DFT results

1. tetragonal CdSnP2 (110) on a tetragonal CuInSe2 (110) substrate: DFT-HSE06 (remark: not checked against measurements) valence offset (film less substrate) -0.14 eV, conduction offset (film less substrate) 0.33 eV
2. Mo3S4 on Si(111): r2SCAN with HSE06 band edges (remark: this method failed its lab check) electron barrier 0.42 eV, hole barrier 0.70 eV
3. hexagonal LaSeF (10-10) on an orthorhombic CaH2 (001) substrate: r2SCAN+rVV10 with HSE06 band edges valence offset (film less substrate) -0.04 eV, conduction offset (film less substrate) -1.73 eV
4. rhombohedral RbErS2 (0001) covered by hexagonal NbSe2 (0001): r2SCAN+rVV10 with HSE06 band edges (remark: this method failed a lab check: a barrier's change between two metals on one substrate; 4f levels left out) electron barrier 2.89 eV, hole barrier 0.28 eV
5. tetragonal Zr3GeO8 (103) covered by hexagonal LiPd (10-11): r2SCAN+rVV10 with HSE06 band edges (remark: this method failed a lab check: a barrier's change between two metals on one substrate) electron barrier 2.32 eV, hole barrier 3.40 eV
6. Rh3Ti on a-Al2O3: DFT-r2SCAN (remark: a learned potential made the glass) work function of the parted electrode 4.279 eV, unrelaxed work of separation 1.915 J/m²
7. PtSe2 on arsenene: r2SCAN+rVV10 with HSE06 band edges electron barrier from the lower sheet into the upper -0.419 eV
8. β-(InxGa1−x)2O3 (x = 0.25)/β-Al0.75In0.5Ga0.75O3 heterojunction grown on β-Al0.75In0.5Ga0.75O3(−201): a dielectric-dependent hybrid + SOC (remark: this method failed a lab check: barrier for holes) hole barrier from the first layer into the second 0.051 eV
9. AgPt on a-SiO2: r2SCAN with HSE06 band edges (remark: a learned potential made the glass; doubtful) hole barrier 5.159 eV
10. YS/BeTe (110) stack: DFT-r2SCAN interface energy -0.14 J/m²
11. Au3In/Si (001) stack: r2SCAN with HSE06 band edges (remark: this method failed its lab check) electron barrier 0.71 eV, hole barrier 0.40 eV
12. R-3c GaF3(01-12) on Pnma YScO3(110): r2SCAN+rVV10 with HSE06 band edges valence offset (film less substrate) -3.16 eV, conduction offset (film less substrate) -1.70 eV
13. Pd(111) on ZnAl2O4(001) (spinel structure): r2SCAN+rVV10 (remark: this method failed a lab check: a work of adhesion's change between two substrates) work of separation 1.06 J/m², work of adhesion (at most twice the metal's surface energy) 1.06 J/m², contact angle 116 degrees
14. V (110)/GaSe monolayer junction: r2SCAN+rVV10 (remark: the sheet didn't stay whole) unrelaxed work of separation 3.643 J/m², spacing 2.016 Å, work function of the contact 5.058 eV, change of vacuum level on adding the sheet -0.194 eV
15. P21/m ZrTe3(001) on R-3c AlF3(11-20): r2SCAN+rVV10 shortest distance across 3.41 Å, interface dipole -0.25 eV
16. SiC (110) (zinc blende structure) covered by AgMg (110): r2SCAN+rVV10 with HSE06 band edges electron barrier 0.70 eV